{"formula": "cubic titanium antimonide (Ti₃Sb)", "sg": "Pm3̄n", "xc": "DFT (r2SCAN)", "density of electronic states g(E) within roughly 0.2 eV on either side of the Fermi level [states/eV per atom]": 1.594}
{"formula": "monoclinic ordered CsK₀.₅Rb₀.₅AuP", "sg": "Pm", "case": "at a pressure of 8 GPa", "xc": "GW (G0W0 from r2SCAN)", "calculated electronic band gap [eV]": 1.27}